Formula & Space group & Case & Theory & Formation energy of the unrelaxed defect [eV] & Change in total magnetization [μ_B] \\
\hline
Sc2O & I41/amd & neutral O vacancy, O-rich & r²SCAN & 6.90 & 0.0 \\